We ran the study of doping limits (r2SCAN+rVV10, against HSE06's band edges) on Zn2MgS3 in Cmc21, orthorhombic and found that its n-type doping limit below the conduction-band bottom is 0.37 eV and its p-type doping limit above the valence-band top is -0.05 eV.